First-principles data

According to r2SCAN+rVV10//rev-vdW-DF2, the reaction RuH(PF3)2* → RuH(PF3)* + PF3* on Al/Ru-terminated RuAl(110) (remark: this method puts whole depositions too far uphill; a ligand is bound by another atom than usual; the slab's lower magnetic state isn't used) has a ΔE_rxn (species adsorbed separately) of -0.77 eV.
At the rev-vdW-DF2 level, splitting of Mo(CH2CHCHCH2)3* into co-products Mo(CH2CHCHCH2)2* and CH2CHCHCH2* on the (110) face of molybdenum (remark: this method puts whole depositions too far uphill) shows a ΔE_rxn (species adsorbed separately) of -0.47 eV.
According to rev-vdW-DF2, the elementary step AlI2* → AlI* + I* on the Al/Cu-terminated η2-CuAl(001) surface, with cell axes ordered b < c < a (remark: this method puts whole depositions too far uphill) has a ΔE_rxn (species adsorbed separately) of -0.13 eV.
According to r2SCAN+rVV10//rev-vdW-DF2, HCOOH* dissociation to CHOH* + O* on F/Ir(211) with 12.8 F atoms/nm² (cell cross-section 1.09 nm^2) (remark: not checked against measurements; the layer rearranges into a higher form than its reference, and a lower one may exist) has a ΔE_rxn (species adsorbed separately) of 0.87 eV.
At the rev-vdW-DF2 level, O2* decomposition into 2 O* over O-covered, Si-terminated tetragonal WSi2(112) (12.9 O/nm² before reaction) (cell cross-section 1.24 nm^2) (remark: not checked against measurements; the surface itself rearranges; the layer rearranges into a higher form than its reference, and a lower one may exist; it may split as it lands; may include a further rebuilding of the surface) shows a ΔE_rxn (species adsorbed separately) of -4.22 eV.
At the rev-vdW-DF2 on r2SCAN+rVV10 geometries level, the reaction Zr-O + H2 → Zr-H + H-O of one molecule with one Zr-O bond in amorphous Zr2Al2O7 (at one 2.21 Å bond picked as typical, with the attacked Zr bonded to 7 O, and the leaving O to 2 Al and 1 Zr at angles of 97° and 139° to the bond) (remark: the same calculation in r2SCAN+rVV10 missed its lab check on reaction energies; a learned potential made the glass; other bonds change too; the search is unsure in glasses with a metal; the attacked bond doesn't fully break) shows an E(product) − E(empty glass) − E(free molecule) of 2.09 eV.
At the optB88-vdW//rev-vdW-DF2 level, cyclo[CH(O)CHCHCHCH](ads) + O(ads) → cyclo[CCHCH(O)CHCH](ads) + OH(ads) on Rh(100) (remark: not checked against measurements) shows a ΔE_rxn (species adsorbed separately) of 0.48 eV.
According to rev-vdW-DF2, the bond scission step CoCl2* → CoCl* + Cl* on the Co/Si-terminated (100) facet of CoSi at an initial coverage of 5.1 I* per nm² (cell cross-section 1.17 nm^2) (remark: this method puts whole depositions too far uphill; the layer rearranges into a higher form than its reference, and a lower one may exist; the search may have missed a lower arrangement of the layer) has a ΔE_rxn (species adsorbed separately) of 0.00 eV.
According to rev-vdW-DF2, the ligand dissociation Al(N(CH3)2)2Cl(ad) → Al(N(CH3)2)Cl(ad) + N(CH3)2(ad) on Ni2Al3(10-11) (Al-terminated) (remark: this method puts whole depositions too far uphill) has a ΔE_rxn (species adsorbed separately) of 0.21 eV.
According to rev-vdW-DF2//r2SCAN+rVV10, the reaction O-SiH2I* + O → O-SiHI* + OH (hydrogen abstraction by a radical; following O-H* + SiH2I2 → O-SiH2I* + HI; the grafted Si is bonded to one O of the surface) on α-cristobalite SiO2(101) with 4.9 single silanols per nm² (1.63 nm² cell) (remark: not checked against measurements; a structure isn't fully relaxed) has a relative energy of the adsorbed product state before desorption (separated reactants = 0) of -1.44 eV and an energy of desorption of the volatile reaction product of 0.60 eV.
According to r2SCAN on r2SCAN+rVV10 geometries, the reaction Zn-O + H2 → Zn-H + H-O of one molecule with one Zn-O bond in vitreous Zn2SiO4 (one representative scissile bond (1.94 Å), attacked Zn centre bound to 4 O, leaving-group O bound to 1 Si and 2 Zn at 101° and 134° to the scissile bond) (remark: the same calculation in r2SCAN+rVV10 missed its lab check on reaction energies; a learned potential made the glass; other bonds change too; the search is unsure in glasses with a metal; reducing the cations instead may be far more favourable) has an E(product) − E(empty glass) − E(free molecule) of 1.51 eV.
According to optB88-vdW//rev-vdW-DF2, the reaction AlH(CH3)2* → AlH(CH3)* + CH3* on Al/Ni-terminated NiAl(110) precovered with 3.0 Me-amd per nm² (1.64 nm² cell, Me-amd: N,N'-dimethylacetamidinate) (remark: this method puts whole depositions too far uphill) has a ΔE_rxn (species adsorbed separately) of -0.32 eV.
According to RPBE//rev-vdW-DF2, the reaction Ta(NH3)Cp(CO)4* → TaCp(CO)4* + NH3* on N-terminated ε-TaN(10-11) (remark: this method puts whole depositions too far uphill) has a ΔE_rxn (species adsorbed separately) of -1.35 eV.
At the optB88-vdW//rev-vdW-DF2 level, the reaction SiH2I2* → SiHI2* + H* on Si-terminated CoSi2(111) precovered with 5.4 Co per nm² (1.12 nm² cell) (remark: not checked against measurements; an adsorbed state may be short-lived; it may split as it lands) shows a ΔE_rxn (species adsorbed separately) of -0.46 eV.
At the r2SCAN+rVV10//rev-vdW-DF2 level, the bond scission of adsorbed CH2CCH2O that gives CHCCH2O* and H* on cobalt (0001) (remark: not checked against measurements) shows a ΔE_rxn (species adsorbed separately) of -0.78 eV.
According to ωB97M-V//r2SCAN+rVV10, the reaction O-H* + O-TiBr3* → (O)2TiBr2* + HBr (later ligand exchange; following O-H* + TiBr4 → O-TiBr3* + HBr; the grafted Ti is bonded to one O and one OH of the surface) on hydroxylated anatase TiO2(001), with 4.7 terminal OH per nm² (1.28 nm² cell) (remark: not checked against measurements) has a reaction energy including product desorption of 0.37 eV, a ΔEr to the adsorbed product state, prior to desorption of 0.09 eV and a desorption energy of the volatile product of 0.29 eV.
At the rev-vdW-DF2//r2SCAN+rVV10 level, the ligand transfer F* + Al(C2H5)3 → C2H5* + AlF(C2H5)2, which hands C2H5 to a top In atom (originally bonded to 3 O and 3 F) on fluorinated bixbyite In2O3(111), with 3.4 F per nm² (1.78 nm² cell) (remark: not checked against measurements) shows an energy of reaction between the separated reactants and the separated products of -0.27 eV, a reaction energy with products still adsorbed, relative to the separated reactants of -2.31 eV and an energy to desorb the gaseous product of 2.04 eV.
At the optB88-vdW//rev-vdW-DF2 level, the reaction Me-amd* → CH3NC(CH3)NCH2* + H* on Sc/Si-terminated ScSi(010) (axes c < a < b) (Me-amd: N,N'-dimethylacetamidinate) (remark: not checked against measurements) shows a ΔE_rxn (species adsorbed separately) of 0.40 eV.
At the r2SCAN+rVV10//rev-vdW-DF2 level, the bond scission of adsorbed CH3CH2I that gives CH2CH2I* and H* on platinum (111) (remark: not checked against measurements) shows a ΔE_rxn (species adsorbed separately) of -0.23 eV.
At the rev-vdW-DF2 level, the bond scission of adsorbed CH3C(CH2)O that gives CH3C(CH)O* and H* on tungsten (110) (remark: not checked against measurements) shows a ΔE_rxn (species adsorbed separately) of -0.57 eV.
At the RPBE//rev-vdW-DF2 level, the surface reaction cyclo[CH(SiI2)CHCHCHCH]* -> cyclo[CH(SiI)CHCHCHCH]* + I* on Si-terminated ZrSi2(021) (cell setting with c < a < b) (remark: not checked against measurements) shows a ΔE_rxn (species adsorbed separately) of -1.24 eV.
At the r2SCAN+rVV10//rev-vdW-DF2 level, the cleavage of AlHI2* into AlI2* and H* on the Al/Cu-terminated (101) surface of θ-phase CuAl2 (remark: this method puts whole depositions too far uphill) shows a ΔE_rxn (species adsorbed separately) of -0.15 eV.
According to optB88-vdW//rev-vdW-DF2, the TiSi(210) surface reaction SiBr2I2* → SiBr2I* + I* (Si-terminated slab, cell edges b < c < a) (remark: not checked against measurements; an adsorbate has partly split) has a ΔE_rxn (species adsorbed separately) of -0.85 eV.
At the r2SCAN+rVV10 level, the reaction B-C + CH3OH → B-OCH3 + H-C of one molecule with one B-C bond in amorphous SiBCN with 8 at.% H (Si28B24N54C8H10 model) (for one 1.53 Å bond between the attacked B (bound to 2 N, 1 C) and the leaving C (bound to 2 B, 2 Si, at 86°, 113° and 129° to the bond), selected for a low-energy transition state) (remark: this method missed its lab check on reaction energies; the glass is a bond-switching model; this glass's gap and easiest reactions may be those of defects) shows an E(product) − E(empty glass) − E(free molecule) of -0.44 eV.